Calculated properties

| Compound | Space group | lab value | Theory | Result |
|---|---|---|---|---|
| CdHgZn6Se8 | Cm | - | r2SCAN | direction-averaged hole mass m_h (harmonic mean) 0.337 m_0 |
| SiC | P42/mnm | SiC (6H, P63mc): hole mass = 1 m_e; SiC (phase not stated): shear modulus = 181 GPa (ceramic, 99.99% pure); SiC (α, P63mc): Young's modulus = 414 GPa (ceramic) | GFN1-xTB (tight binding) | direction-averaged hole mass m_h (harmonic mean) 1.253 m_0; shear modulus (VRH average) 108.5 GPa; VRH Young's modulus 274.2 GPa; elastic constant C11 343.9 GPa; elastic constant C12 99.65 GPa; elastic constant C13 112.8 GPa |